{"formula": "Ge(111), with one H on each top Ge atom", "case": "etch step (*Ge)GeH2(OH) + H(g) → *Ge• + GeH3(OH)(g) (H• breaking the last Ge-Ge back bond), 1.25 nm² cell", "xc": "HSE06-D3(BJ)//r²SCAN+rVV10 with a CCSD(T) cluster correction", "remark": "not checked against measurements", "adsorption energy of the unreacted molecule (negative = exothermic) [eV]": 0.00, "reaction energy from the separated reactants to the separated products [eV]": -0.86, "E(adsorbed products) − E(separated reactants) [eV]": -1.16, "energy change on desorption of the gaseous product [eV]": 0.30}
{"formula": "α-quartz SiO2(0001) with 9.7 F per nm²", "case": "etch step (*O)2SiF2 + Cl2(g) → (*O)SiClF2 + *OCl (Cl2 breaking the Si-O back bond), 1.44 nm² cell", "xc": "ωB97M-V//r²SCAN+rVV10 with a CCSD(T) cluster correction", "remark": "not checked against measurements", "adsorption energy of the unreacted molecule (negative = exothermic) [eV]": -0.19, "ΔE_rxn (separated reactants → product) [eV]": 1.97}